Simulation summary

- V4C2AsP3 (Pm, no. 6): BEEF-vdW (remark: doubtful: the cell and its end members may not have kept one structure) alloy formation enthalpy from the R-3m parent compounds V2CAs2 and V2CP2 32.90 meV/atom